According to r2SCAN+rVV10, Y2SnTe in No. 141 (remark: metallic, and in good metals electrons carry most of the heat) has a bulk-to-shear modulus ratio of 1.64, a vl of 4.30 km/s, a transverse wave speed cT of 2.49 km/s, an average sound speed v_avg of 2.77 km/s, a Debye temperature (ΘD) of 266 K and a minimum phonon thermal conductivity of 0.54 W/m·K.
At the DFT-r2SCAN level, BaRhPdAl5 in No. 44 shows a Ba 5d partial density of states at the Fermi level per eV per Ba atom of 0.40, a Rh 4d partial density of states at the Fermi level per eV per Rh atom of 0.40, a Pd 4d partial density of states at the Fermi level per eV per Pd atom of 0.14 and an Al 3p partial density of states at the Fermi level per eV per Al atom of 0.33.
At the DFT-r2SCAN level, Ca2Cu(PO4)2 in No. 2 shows an effective hole mass along a direction 19° from the a axis of 4.9 m_e, a hole mass 20° off the (010) normal of 20 m_e and a mh* (8° from c) of 46 m_e.
At the DFT-r2SCAN level, LiMoS2 in No. 2 shows an average Bader volume per Li atom of 3.4 Å³, an average Bader volume per Mo atom of 12.9 Å³ and an average Bader volume per S atom of 22.7 Å³.
At the r2SCAN+rVV10 level, AgGa4Se7 in Pmn21 shows a volume per atom of 26.6 A^3/atom.
At the DFT-r2SCAN level, CrMn3Ga2C2 in No. 156 shows a maximum local spin magnetic moment μ_spin within a sphere of 2.60 μB.
At the DFT-r2SCAN level, BaMg3Au in No. 11 shows an abs. cross section per particle volume (small sphere in water, 400–700 nm) of 22 μm²/μm³ and an abs. cross section per particle volume (small sphere in water, 700–1350 nm) of 4.3 μm²/μm³.
At the DFT-r2SCAN level, NbNi2Pt8 in No. 12 shows an absolute local spin moment on Ni including SOC of 0.92 μB, an absolute local spin moment on Pt including SOC of 0.13 μB and a net spin magnetic moment including spin–orbit interaction of 2.62 μB per formula unit.